Calculated properties

(110)-oriented MgF2 surface, reaction MgCl* + F* + SiCl4(g) → MgCl2* + SiFCl3(g) at a top Mg atom (originally bonded to 5 F), surface area of 1.58 nm² per cell by r2SCAN+rVV10 (remark: not checked against measurements; a state may be metastable) → reaction energy of the ligand's uptake -0.28 eV
Ga2O3(010) (β phase, bare surface), reaction Ga* + CH3COOH(g) → Ga(CH3COO)* + H* (on O) at a top Ga atom (originally bonded to 3 O), surface area of 1.37 nm² per cell by ωB97M-V//r2SCAN+rVV10 (remark: not checked against measurements; the surface is metastable, as it has a lower form) → reaction energy of the ligand's uptake -3.55 eV
HfF4(100), reaction Hf* + F* + Ga(NMe2)3(g) → Hf(NMe2)* + GaF(NMe2)2(g) at a top Hf atom (originally bonded to 6 F), 1.52 nm² cell by RPBE//r2SCAN+rVV10 (remark: not checked against measurements) → reaction energy of the ligand's uptake 0.26 eV
(0001)-oriented LaF3 surface, reaction La(CH3COO)* + F* + CH3COOH(g) → La(CH3COO)2* + HF(g) at a top La atom (originally bonded to 9 F), surface area of 1.33 nm² per cell by RPBE//r2SCAN+rVV10 (remark: not checked against measurements) → reaction energy of the ligand's uptake 0.52 eV